First-principles data

1. zincblende GaP [F-43m, no. 216], chromium substitutional on gallium, charge -2, spin 5/2, about Td symmetry: DD-PBE0 on HSE06 geometries net spin on all the Cr atoms 4.11 electrons, net spin on all the Ga atoms 0.43 electrons, net spin on all the P atoms 0.46 electrons
2. Mg1 O1 [Fm-3m, no. 225], chromium substitutional on magnesium, charge +2, spin 1, about C2h symmetry: r²SCAN on HSE06 geometries net spin on all the Cr atoms 1.96 electrons, net spin on all the Mg atoms 0.01 electrons, net spin on all the O atoms 0.03 electrons
3. zinc-blende SiGe [F-43m], interstitial Cr, an ordered alloy, charge +1, spin 5/2, about Td symmetry: HSE06 net spin on all the Cr atoms 4.10 electrons, net spin on all the Ge atoms 0.42 electrons, net spin on all the Si atoms 0.48 electrons